DFT results

PdTl2 (I4/mcm), (110) surface / r²SCAN / energy of hydrogen adsorption with the regularized-restored SCAN (r²SCAN) functional -0.18 eV / energy of sulfur adsorption with the regularized-restored SCAN (r²SCAN) functional -0.895 eV / r2SCAN-calculated ΔΔE_ads(H − S) 0.72 eV
ordered Hf0.5Zr0.5O2 (P21/c) / r²SCAN / bulk elastic modulus 220 GPa
Ga3Y5 (P63/mcm) / r²SCAN / largest atomic magnetic moment 0.08 μ_B / saturation magnetization 0.05 T / Fermi-level spin polarization magnitude 0.00 %
KCaI3 (potassium calcium triiodide) (Cmcm) / HSE / volume per atom 41.4 A^3/atom
Hf2TaC2 (C2/c), interstitial F / r²SCAN / binding energy E_b of one inserted F atom 3.52 eV / V(host + one F atom) − V(host) 3.5 Å^3 / M_tot(host cell + one F atom) − M_tot(host cell) 0.00 μ_B
Y4As3 (I-43d) / r²SCAN / net magnetization 0.31 Bohr magnetons per atom
Ti4CN3 (R-3m) / GGA-PBEsol / shear modulus 207 GPa / Young modulus 502 GPa
Nb4TaC4 (I4/m) / r²SCAN / D_calc 9.02 g/cm3 / energy relative to competing phases 42 meV/atom / cohesive energy per atom 7.79 eV atom⁻¹ / density of states at the Fermi energy 0.34 per eV per atom
AuScW2O8 (P2/c) / r²SCAN / formation energy from the elements -2.24 eV atom⁻¹
ScCa2O3 (Immm), (001) slab / r2SCAN+rVV10 / surface formation energy 0.99 J/m²
Sn4PdLi (I4/mcm), (110) slab / r2SCAN+rVV10 / surface formation energy 0.66 J/m²
Sn2Sr5P6 (Pbam) / HSE / theoretical bandgap 1.01 eV